Crystal	Theory	Remark	Result
the reaction CH3NC(CH3)O* + O* → CH3C(O)NCH2* + OH* on Ru(0001)	harmonic transition-state theory on rev-vdW-DF2	this method missed its lab check on barriers	log10 of the forward rate constant in s⁻¹ at 200 °C, per site at unit coverages -1.1; log10 of the forward rate constant in s⁻¹ at 300 °C, per site at unit coverages 1.3; log10 of the forward rate constant in s⁻¹ at 400 °C, per site at unit coverages 3.0; 300 °C reverse rate constant per site at unit coverages, log10(k/s⁻¹) 4.4
CH₃NH₂* → CH₃* + NH₂* reaction on silicon-terminated MnP-type RhSi(011) (axes b < a < c)	harmonic transition-state theory on RPBE//rev-vdW-DF2	-	200 °C forward rate constant, log10(k/s⁻¹) -5.7; 300 °C forward rate constant, log10(k/s⁻¹) -2.4; 400 °C forward rate constant, log10(k/s⁻¹) 0.0; 300 °C reverse rate constant per site at unit coverages, log10(k/s⁻¹) -11.4; log10 γ at 300 °C, γ = reaction probability per gas-surface collision -12.6